Simulation summary

r²SCAN run on CeCo3B2 (space group P6/mmm), Ni substituting for Co (Ni_Co), 1 of 18 replaced finished: density of states within about 0.4 eV of the Fermi level = 0.685 states/eV per atom
HSE run on A15 Ta3Au, Cu substituting for Ta (Cu_Ta), 1 of 24 replaced finished: density of states within about 0.4 eV of the Fermi level = 0.758 states/eV per atom